## a-HfO2 with a surface OH coverage of 6.7 per nm², HfCl4 adsorbed on a full inhibitor layer of acetylacetone (enol) (bound by Hacac + OH* → C5H7O2* + H2O; 3.3 per nm²), supercell area 1.19 nm², p_gas = 10 Pa
transition-state theory on r2SCAN+rVV10 results
remark: not checked against measurements; one patch of a glass that a learned potential made; the adsorbed precursor has a lower state, perhaps behind a barrier; with estimated vibrations
base-10 logarithm of the equilibrium fractional coverage of the intact adsorbate at 250 °C, without reactions: -8.5

## Ru (0001), bare, tetrakis(dimethylamido)hafnium adsorbed on a full inhibitor layer of diethyl disulfide (bound by Et2S2 → 2 C2H5S*; 2.5 per nm²), supercell area 1.57 nm², p_gas = 10 Pa
transition-state theory on r2SCAN+rVV10 results
remark: not checked against measurements; with estimated vibrations
base-10 logarithm of the equilibrium fractional coverage of the intact adsorbate at 250 °C, without reactions: -9.5

## W (110), bare, bis(diethylamino)silane adsorbed on a full inhibitor layer of butanethiol (bound by BuSH → C4H9S* + ½ H2; 6.1 per nm²), less one molecule per cell,, supercell area 1.48 nm², p_gas = 10 Pa
transition-state theory on rev-vdW-DF2//r2SCAN+rVV10 results
remark: not checked against measurements; the reference layer relaxed to a lower form; with estimated vibrations
base-10 logarithm of the equilibrium fractional coverage of the intact adsorbate at 250 °C, without reactions: -10.4

## hydroxylated m-ZrO2(-111) at a bridging OH density of 4.5 per nm², functionalised by O-H* + MoOF4 → O-MoOF3* + HF, H2 adsorbed, supercell area 1.33 nm², p_gas = 10 Pa
transition-state theory on optB88-vdW//r2SCAN+rVV10 results
remark: not checked against measurements; includes a rearrangement of the surface
base-10 logarithm of the equilibrium fractional coverage of the intact adsorbate at 250 °C, without reactions: -9.2